{"compound": "step *Ru(acac)3 → *Ru(CH3C(O)CHC(CH2)O)(acac)2 + *H on the (10-11) facet of ruthenium", "system": "acac: acetylacetonate", "method": "r2SCAN+rVV10//rev-vdW-DF2", "remark": "this method puts whole depositions too far uphill; close to its periodic image, so may depend on the cell's size", "reaction energy (each species adsorbed separately) [eV]": -0.75}
{"compound": "O atom transfer from adsorbed HCO to the Al-terminated θ-CuAl2(001) surface, leaving CH*", "method": "RPBE//rev-vdW-DF2", "remark": "not checked against measurements", "reaction energy (each species adsorbed separately) [eV]": -1.88}
{"compound": "bond scission of adsorbed SiF3 that gives SiF2* and F* on iridium (211)", "method": "r2SCAN+rVV10//rev-vdW-DF2", "remark": "not checked against measurements", "reaction energy (each species adsorbed separately) [eV]": 0.38}
{"compound": "a-HfO2 with a surface OH coverage of 6.7 per nm²", "system": "reaction AsH3 → AsH2* + H*, 1.19 nm² cell", "method": "rev-vdW-DF2//r2SCAN+rVV10", "remark": "not checked against measurements; one patch of a glass that a learned potential made", "reaction energy (from the separated reactants to the adsorbed products) [eV]": 1.43}
{"compound": "bare W(110)", "system": "reaction HfCl4 → HfCl3* + Cl* at a full inhibitor layer of isopropanol (bound by iPrOH → C3H7O* + ½ H2; 4.0 per nm²), less one molecule per cell,, 1.48 nm² cell", "method": "optB88-vdW//r2SCAN+rVV10", "remark": "not checked against measurements", "reaction energy (from the separated reactants to the adsorbed products) [eV]": -2.28}
{"compound": "a-SiO2 with a surface OH coverage of 4.1 per nm²", "system": "reaction OH* + AcOH → OAc* + H2O (AcOH = acetic acid), 1.45 nm² cell", "method": "rev-vdW-DF2//r2SCAN+rVV10", "remark": "not checked against measurements; one patch of a glass that a learned potential made; the slab has a lower form", "reaction energy (from the separated reactants to the adsorbed products) [eV]": -0.46, "reaction energy (from the separated reactants to the separated products) [eV]": 0.08, "reaction energy (from the separated reactants to the separated products, with the surface annealed) [eV]": -0.14, "desorption energy of the gaseous product [eV]": 0.53}
{"compound": "dissociation of adsorbed Al(CH3)2BrCl into adsorbed Al(CH3)BrCl and CH3 on the Al-terminated Al3Ta(110) surface", "method": "rev-vdW-DF2", "remark": "this method puts whole depositions too far uphill", "reaction energy (each species adsorbed separately) [eV]": -0.43}
{"compound": "amorphous MoO3 slab with a surface OH density of 4.1 per nm², modeling the native oxide on molybdenum", "system": "reaction [C2H3O2]* + HfCl4 → Cl* + [C2H3O2]HfCl3* at a full inhibitor layer of acetic acid (bound by AcOH + OH* → C2H3O2* + H2O; 4.1 per nm²), less one molecule per cell,, 1.46 nm² cell", "method": "rev-vdW-DF2//r2SCAN+rVV10", "remark": "not checked against measurements; a structure isn't fully relaxed; one patch of a glass that a learned potential made; other bonds change too; the reference layer relaxed to a lower form", "reaction energy (from the separated reactants to the adsorbed products) [eV]": -1.11}
{"compound": "dissociation of adsorbed SiN into adsorbed N and Si on Al/Co-terminated CoAl(110)", "method": "r2SCAN+rVV10//rev-vdW-DF2", "remark": "not checked against measurements; the slab's lower magnetic state isn't used", "reaction energy (each species adsorbed separately) [eV]": -0.32}
{"compound": "clean Si(001)-2×1 with rebonded SB steps", "system": "reaction PH3(g) → PH2* + H* (dissociative adsorption) at two neighbouring rebonded atoms at a step's foot (bare Si and bare Si), 4.73 nm² cell", "method": "r2SCAN+rVV10", "remark": "not checked against measurements; a structure isn't fully relaxed; other bonds change too; the steps were kept buckled, though a level form with spins is lower in some methods", "reaction energy (from the separated reactants to the product) [eV]": -2.58}
{"compound": "Ti(CH3)I3* → TiI3* + CH3* reaction on aluminum-terminated γ-TiAl(110)", "method": "optB88-vdW//rev-vdW-DF2", "remark": "this method puts whole depositions too far uphill", "reaction energy (each species adsorbed separately) [eV]": 0.17}
{"compound": "bare TiSi2(001) in the C54 phase", "system": "reaction Mo(NtBu)2(NMe2)2 → Mo(NtBu)(NMe2)2* + NtBu* (Mo(NtBu)2(NMe2)2 = bis(tert-butylimido)bis(dimethylamido)molybdenum), 1.57 nm² cell", "method": "optB88-vdW//r2SCAN+rVV10", "remark": "not checked against measurements; other bonds change too; the slab has a lower form", "reaction energy (from the separated reactants to the adsorbed products, with the surface annealed) [eV]": -4.40}
{"compound": "reaction Mo(N(CH3)2)(NH2)* → Mo(HN(CH3)2)(NH)* on Mo/N-terminated β-Mo2N(001)", "method": "RPBE//rev-vdW-DF2", "remark": "this method puts whole depositions too far uphill", "reaction energy (each species adsorbed separately) [eV]": 0.62}
{"compound": "the reaction AlCl* → Al* + Cl* on Co(0001)", "method": "RPBE//rev-vdW-DF2", "remark": "this method puts whole depositions too far uphill", "reaction energy (each species adsorbed separately) [eV]": 0.92}
{"compound": "reaction MoOCl4* + H* → MoOCl3* + HCl* on the Mo(321) surface", "method": "optB88-vdW//rev-vdW-DF2", "remark": "this method puts whole depositions too far uphill", "reaction energy (each species adsorbed separately) [eV]": 1.17}
{"compound": "*CH3CHC → *CH2CHC + *H on Al3Ti(110) (Al-terminated)", "method": "r2SCAN+rVV10//rev-vdW-DF2", "remark": "not checked against measurements", "reaction energy (each species adsorbed separately) [eV]": 0.31}
{"compound": "Al2SiO5 in the amorphous state", "system": "reaction Si-O + NH3 → Si-NH2 + H-O of one molecule with one Si-O bond, at one 1.61 Å bond picked for a low transition state, with the attacked Si bonded to 4 O, and the leaving O to 1 Si and 1 Al at an angle of 122° to the bond", "method": "rev-vdW-DF2 on r2SCAN+rVV10 geometries", "remark": "the same calculation in r2SCAN+rVV10 missed its lab check on reaction energies; a learned potential made the glass; other bonds change too; the search is unsure in glasses with a metal; the attacked bond doesn't fully break", "reaction energy (from the free gas and the empty glass, negative if favourable) [eV]": 0.49}
{"compound": "the reaction OCHC(O)O* + O* → OC(O)CO* + OH* on Cu(111)", "method": "r2SCAN+rVV10//rev-vdW-DF2", "remark": "not checked against measurements", "reaction energy (each species adsorbed separately) [eV]": -0.02}
{"compound": "surface reaction Rh(PF3)4_ads → Rh(PF3)3_ads + PF3_ads over Rh(111)", "method": "optB88-vdW//rev-vdW-DF2", "remark": "this method puts whole depositions too far uphill; a bond is so stretched that an adsorbate may be little more than its pieces", "reaction energy (each species adsorbed separately) [eV]": -1.65}
{"compound": "otherwise H-terminated Si(001)-(2×1)", "system": "reaction CH3* + H* → CH4(g) (recombinative desorption) at facing atoms of two dimer rows (Ge-CH3 and Ge-H), 2.36 nm² cell", "method": "r2SCAN+rVV10", "remark": "not checked against measurements; a state with two lone dangling bonds may have a lower, spin-polarized form", "reaction energy (to the separated products) [eV]": 1.36, "reaction energy (to the adsorbed products, before desorption) [eV]": 1.22, "desorption energy of the gaseous product [eV]": 0.14}
{"compound": "surface dissociation step CH3CH2CH* + * → CH3CH2C* + H* on Al/Sc-terminated Al3Sc(111)", "method": "optB88-vdW//rev-vdW-DF2", "remark": "not checked against measurements", "reaction energy (each species adsorbed separately) [eV]": 0.49}
{"compound": "a-Ta2O5 with a surface OH coverage of 4.7 per nm²", "system": "reaction O-H* + Mo(cht)(CO)3 → O-Mo(CO)3(cht·H)* (Mo(cht)(CO)3 = tricarbonyl(cycloheptatriene)molybdenum), 1.27 nm² cell", "method": "optB88-vdW//r2SCAN+rVV10", "remark": "not checked against measurements; one patch of a glass that a learned potential made; the slab has a lower form", "reaction energy (from the separated reactants to the adsorbed products) [eV]": -1.02}
{"compound": "Cu2O(100) with 5.6×10¹⁴ cm⁻² bridging OH (copper native oxide model)", "system": "reaction Hf(OtBu)4 → Hf(OtBu)3* + OtBu* (with further changes of bonds; Hf(OtBu)4 = tetrakis(tert-butoxo)hafnium), 1.43 nm² cell", "method": "r2SCAN+rVV10", "remark": "not checked against measurements; other bonds change too", "reaction energy (from the separated reactants to the adsorbed products, with the surface annealed) [eV]": -1.49}
{"compound": "H-covered Ge(001)-2×1, strained by −3.0% in its plane", "system": "reaction H* + H* → H2(g) (recombinative desorption) at neighbouring atoms of two dimers in one row (Ge-H and Ge-H), 2.41 nm² cell", "method": "RPBE//r2SCAN+rVV10", "remark": "not checked against measurements", "reaction energy (to the separated products) [eV]": 1.06, "reaction energy (to the adsorbed products, before desorption) [eV]": 1.32, "desorption energy of the gaseous product [eV]": -0.26}
{"compound": "the reaction SiHCl2* → SiHCl* + Cl* on Mo/Si-terminated tetragonal MoSi2(110)", "method": "RPBE//rev-vdW-DF2", "remark": "not checked against measurements", "reaction energy (each species adsorbed separately) [eV]": -0.54}
{"compound": "reaction step IrCl(CO)3* + Al(N(CH3)2)2* → Ir(CO)3* + Al(N(CH3)2)2Cl* on IrAl(110) with both Al and Ir in the terminating layer", "method": "rev-vdW-DF2", "remark": "this method puts whole depositions too far uphill", "reaction energy (each species adsorbed separately) [eV]": -0.82}
{"compound": "clean Si0.75Ge0.25(001)-2×1, strained to the lattice of Si (−1.0%)", "system": "reaction Ge (adatom) + Si (top layer) → Ge (top layer) + Si (adatom) (an adatom's exchange into the top layer), 2.36 nm² cell", "method": "rev-vdW-DF2//r2SCAN+rVV10", "remark": "not checked against measurements; one random arrangement of the alloy", "reaction energy [eV]": 0.29}
{"compound": "the reaction cyclo[C(CHC)CCHCHCH]* → cyclo[C(CHC)CCCHCH]* + H* on Al-terminated RuAl(100)", "method": "RPBE//rev-vdW-DF2", "remark": "not checked against measurements", "reaction energy (each species adsorbed separately) [eV]": 0.44}
{"compound": "the reaction SiH2Cl2* → SiH2Cl* + Cl* on Si-terminated PtSi(011) (axes b < a < c)", "method": "RPBE//rev-vdW-DF2", "remark": "not checked against measurements", "reaction energy (each species adsorbed separately) [eV]": -1.34}
{"compound": "the reaction Ti(N(CH3)2)3(NH2)(Cp)* → Ti(N(CH3)2)2(NH2)(Cp)* + N(CH3)2* on N/Ti-terminated TiN(100)", "method": "RPBE//rev-vdW-DF2", "remark": "this method puts whole depositions too far uphill", "reaction energy (each species adsorbed separately) [eV]": -1.12}
{"compound": "amorphous carbon-doped silicon oxide (SiCOH) with a methyl/Si molar ratio of two thirds (represented by Si27C18O45H54)", "system": "reaction Si-O + HCl → Si-Cl + H-O of one molecule with one Si-O bond, at one 1.62 Å bond picked as typical, with the attacked Si bonded to 4 O, and the leaving O to 2 Si at an angle of 139° to the bond", "method": "r2SCAN+rVV10", "remark": "this method missed its lab check on reaction energies; the glass is a bond-switching model", "reaction energy (from the free gas and the empty glass, negative if favourable) [eV]": 0.29}